Simulation summary

| Formula | Symmetry | System | Method | Remark | Result |
|---|---|---|---|---|---|
| GaV₅F₂₄ | P1̄, #2 | - | r2SCAN+rVV10 | - | formation enthalpy -3.02 eV atom⁻¹ |
| NaMgSb(001) | P4/nmm, #129 | - | r2SCAN+rVV10 | - | surface energy σ 0.32 J/m² |
| Zr₃PbB₅(0001) | P3̄m1, #164 | - | DFT (r2SCAN) | - | surface energy σ 0.18 J/m² |
| Mn₄VN₅ | I4̄, #82 | - | DFT (r2SCAN) | - | mass per unit volume 5.03 g/cm3; signed distance to the hull of all other phases (positive above) 67 meV per atom; energy of cohesion 4.83 eV atom⁻¹ |
| Sr8NiFe6RhO24 | Pm-3m | - | DFT (r2SCAN) | - | atomic volume 11.3 Å³/atom |
| K4(O2)3 | C2 | - | DFT (r2SCAN) | the magnetic order is undecided | net magnetic moment μ 0.00 Bohr magnetons per atom |
| Tl₂Cd₁₃Te₁₆ | P4̄m2, #115 | Ag interstitial defect (Agᵢ) | r2SCAN+rVV10 | - | relaxation volume of one Ag interstitial 30.8 Å³; total magnetic moment of the cell with one extra Ag atom relative to the pristine cell 0.00 μB |
| Li4Ag5CuCd4In10S24 | P-4 | - | r2SCAN+rVV10 | - | mass per unit volume 4.42 g/cm3; signed distance to the hull of all other phases (positive above) 8 meV per atom; energy of cohesion 3.54 eV atom⁻¹ |
| Sr₄MgSiTe₂Se | P6₃/mmc, #194 | - | r2SCAN+rVV10 | - | formation enthalpy -1.56 eV atom⁻¹ |
| MgScTe₂ | R3̄m, #166 | - | DFT (r2SCAN) | - | formation enthalpy -1.09 eV atom⁻¹ |
| CuBeO₂(100) | P4₂/mmc, #131 | - | r2SCAN+U | - | workfunction 5.38 eV |
| rock-salt BaPo(100) | - | - | the study of adsorption in HSE06+D4 (starting from r2SCAN+rVV10's structures) | - | ΔE_O* (HSE06+D4) 1.44 eV; ΔE_S* (HSE06+D4) 0.14 eV; E_ads(O) − E_ads(S) (HSE06+D4) 1.30 eV |
| Li₆InN₃ | P1̄, #2 | - | G0W0@r2SCAN (with r2SCAN's spin-orbit coupling added) | - | computed spin-orbit-corrected G0W0 minimum direct gap 2.84 eV; computed energy of the minimum direct gap above Eg in G₀W₀ with SO coupling 0.00 eV |
| YInP₂(112̄2) | P3m1, #156 | - | r2SCAN+rVV10 | - | surface energy σ 0.98 J/m² |
| ScRu₂Ga(101) | P4/mmm, #123 | - | DFT (r2SCAN) | - | surface energy σ 1.84 J/m² |
| Cu₂MgSiSe₄ | I4̄2m, #121 | - | derived from a search for surface states (r2SCAN+rVV10) | - | surface-to-bulk band gap ratio (semilocal DFT) 100 % |
| BaCoSi | P4/nmm | - | DFT (r2SCAN) | - | B0 31 GPa |
| NaScTe₂ | R3̄m, #166 | start: r²SCAN | G0W0@r2SCAN | - | G0W0-corrected r2SCAN minimum direct band gap 2.63 eV; difference between the direct and fundamental band gaps (G0W0 from r2SCAN) 0.62 eV |
| Ag16Cd7RuSi8Te8Se24 | Cm | - | r2SCAN+rVV10 | - | atomic volume 26.3 Å³/atom |
| TcSi₁₅N₃₂ | R3̄, #148 | - | PBE0 | - | atomic volume 7.4 Å³/atom |
| PaMnRu2 | R-3m | - | DFT (r2SCAN) | - | mass per unit volume 11.48 g/cm3; signed distance to the hull of all other phases (positive above) 16 meV per atom; energy of cohesion 5.90 eV atom⁻¹; DOS at the Fermi level 0.52 per eV per atom |
| MnHfTe | P4/nmm, #129 | - | DFT (r2SCAN) | the magnetic order is undecided | largest site-resolved magnetic moment 3.60 μB; net magnetization 0.48 T; absolute spin polarisation at the Fermi level 36 % |
| Mg2SeS | P-6m2 | - | the study of doping limits (r2SCAN+rVV10, against HSE06's band edges) | - | p-type doping limit relative to the valence band maximum -0.33 eV; n-type Fermi-level pinning position below the conduction band edge 0.67 eV |
| La2MgGeO6 | R-3 | - | DFT (r2SCAN) | - | mass per unit volume 6.66 g/cm3; signed distance to the hull of all other phases (positive above) -22 meV per atom; energy of cohesion 6.17 eV atom⁻¹ |